DFT results

## CsCl (P6_3/mmc)
PW91 results
remark: doubtful: it includes the strain energy of another functional's geometry
energy relative to the CsCl type structure: -20.77 meV/atom